First-principles data

Q: What does r²SCAN give for the (100) surface of Zn2GaNO2 (Cmc21) (14.4 Å film)?
A: The surface energy is 0.96 J/m2.